First-principles data

## LiNp2S6Tl3 (space group C2/m), 237Np Mössbauer parameters
r²SCAN+rVV10 results
isomeric shift of Np referred to NpAl2: -4 mm/s